First-principles data

Calculations on a sheet of InAlS3 [Cm] (2 layers) with PBEsol+D3(BJ) (remark: doubtful) yield an EA of 5.38 eV. Calculations on the (112̄0) surface plane of trigonal CdZn₂Se₃ [P3m1] (d_slab = 4.2 Å) with HSE06@PBE yield an EA of 3.44 eV. Calculations on a 2D sheet of monoclinic BiSbS₃ [Cm] (2-layer stack) with HSE06+D3(BJ) yield an EA of 5.00 eV. Calculations on the (110) surface plane of 3C-SiC [F4̄3m] (H-passivated thin film, t = 7.7 Å) with PBEsol+D3 yield an EA of 3.19 eV. Calculations on a 2D sheet of rhombohedral SnSb₂Te₄ [R3̄m] (2-layer stack) with r²SCAN yield an EA of 4.28 eV. With rev-vdW-DF2, we obtain for a 2D sheet of MgCl₂ an EA of 2.96 eV. With r²SCAN, we obtain for the (112̄0) surface plane of rhombohedral ordered Mg₀.₅Zn₀.₅O [R3m] (d_slab = 6.4 Å) an EA of 3.20 eV. Calculations on the (0001) surface plane of α-Ga₂O₃ [R3̄c] (d_slab = 6.7 Å) with PBE+D3 yield an EA of 4.14 eV. Experiment gives Ga2O3 (C2/m) an electron affinity of 4 eV. With HSE06@PBE, we obtain for the (010) surface plane of orthorhombic LiNO₂ [Imm2] (d_slab = 12.9 Å) an EA of 4.50 eV. With PBE, we obtain for the (112̄0) surface plane of trigonal Si₃Ge₂Sn [P3m1] (H-passivated thin film, t = 8.1 Å) an EA of 3.43 eV. Calculations on the (112̄0) surface plane of rhombohedral ordered PbS₀.₅Se₀.₅ [R3̄m] (d_slab = 8.6 Å) with r²SCAN yield an EA of 3.31 eV. With PBE, we obtain for a (101̄0) slab of ZnSe (thickness t ≈ 10 Å) an EA of 4.04 eV.